{"formula": "MnPt6Zn5", "sg": "No. 71", "xc": "PBEsol", "remark": "not the ground state", "vL (polycrystal) [km s⁻¹]": 4.456, "transverse acoustic velocity vT in polycrystalline form [km s⁻¹]": 2.234, "elastic Debye temperature θD [K]": 309.6}
{"formula": "Ag7In", "sg": "No. 225", "xc": "SevenNet-0 (machine-learned potential)", "vL (polycrystal) [km s⁻¹]": 3.298, "transverse acoustic velocity vT in polycrystalline form [km s⁻¹]": 1.223, "elastic Debye temperature θD [K]": 156.1}
{"formula": "Mn2NiW", "sg": "No. 123", "xc": "PBEsol", "vL (polycrystal) [km s⁻¹]": 5.980, "transverse acoustic velocity vT in polycrystalline form [km s⁻¹]": 3.200, "elastic Debye temperature θD [K]": 469.0}
{"formula": "HfMnPt", "sg": "No. 107", "xc": "r2SCAN", "vL (polycrystal) [km s⁻¹]": 4.024, "transverse acoustic velocity vT in polycrystalline form [km s⁻¹]": 2.087, "elastic Debye temperature θD [K]": 270.6}
{"formula": "CoCu4Ta", "sg": "No. 216", "xc": "MACE-MPA-0 (machine-learned potential)", "vL (polycrystal) [km s⁻¹]": 5.195, "transverse acoustic velocity vT in polycrystalline form [km s⁻¹]": 2.673, "elastic Debye temperature θD [K]": 386.1}
{"formula": "CuInLi2", "sg": "No. 216", "xc": "MACE-MPA-0 (machine-learned potential)", "vL (polycrystal) [km s⁻¹]": 3.984, "transverse acoustic velocity vT in polycrystalline form [km s⁻¹]": 2.326, "elastic Debye temperature θD [K]": 304.9}
{"formula": "FePd2Zr", "sg": "No. 139", "xc": "r2SCAN", "vL (polycrystal) [km s⁻¹]": 5.072, "transverse acoustic velocity vT in polycrystalline form [km s⁻¹]": 2.564, "elastic Debye temperature θD [K]": 341.3}
{"formula": "CoNbTaTi", "sg": "No. 216", "case": "constrained to the TiTaMoCo lattice", "xc": "MACE-MPA-0 (machine-learned potential)", "vL (polycrystal) [km s⁻¹]": 5.729, "transverse acoustic velocity vT in polycrystalline form [km s⁻¹]": 2.445, "elastic Debye temperature θD [K]": 333.6}
{"formula": "Mo3Rh", "sg": "No. 223", "xc": "PET-OMAD-S (machine-learned potential)", "vL (polycrystal) [km s⁻¹]": 5.927, "transverse acoustic velocity vT in polycrystalline form [km s⁻¹]": 2.878, "elastic Debye temperature θD [K]": 391.1}
{"formula": "Cu5O8", "sg": "No. 216", "xc": "PET-OMat-S (machine-learned potential)", "vL (polycrystal) [km s⁻¹]": 5.401, "transverse acoustic velocity vT in polycrystalline form [km s⁻¹]": 2.414, "elastic Debye temperature θD [K]": 366.1}
{"formula": "Cu3SbTe4", "sg": "No. 215", "xc": "MACE-MPA-0 (machine-learned potential)", "vL (polycrystal) [km s⁻¹]": 3.198, "transverse acoustic velocity vT in polycrystalline form [km s⁻¹]": 1.415, "elastic Debye temperature θD [K]": 154.9}
{"formula": "GaLiPdZr", "sg": "No. 215", "xc": "MACE-MPA-0 (machine-learned potential)", "vL (polycrystal) [km s⁻¹]": 4.341, "transverse acoustic velocity vT in polycrystalline form [km s⁻¹]": 2.159, "elastic Debye temperature θD [K]": 287.0}
{"formula": "I6K2Ta", "sg": "No. 225", "xc": "MACE-MPA-0 (machine-learned potential)", "vL (polycrystal) [km s⁻¹]": 2.081, "transverse acoustic velocity vT in polycrystalline form [km s⁻¹]": 1.151, "elastic Debye temperature θD [K]": 109.8}
{"formula": "Zr4P", "sg": "Pm-3m", "xc": "PET-OMat-S (machine-learned potential)", "vL (polycrystal) [km s⁻¹]": 5.313, "transverse acoustic velocity vT in polycrystalline form [km s⁻¹]": 2.748, "elastic Debye temperature θD [K]": 318.7}
{"formula": "SrMnSn3", "sg": "Pm-3m", "case": "on the lattice of SrMnGa3", "xc": "SevenNet-l3i5 (machine-learned potential)", "vL (polycrystal) [km s⁻¹]": 4.277, "transverse acoustic velocity vT in polycrystalline form [km s⁻¹]": 1.883, "elastic Debye temperature θD [K]": 227.5}
{"formula": "HfIr2Sc", "sg": "No. 225", "xc": "CHGNet 0.3.0 (machine-learned potential)", "remark": "doubtful: the cell is unstable against strain in DFT", "vL (polycrystal) [km s⁻¹]": 3.599, "transverse acoustic velocity vT in polycrystalline form [km s⁻¹]": 1.015, "elastic Debye temperature θD [K]": 133.0}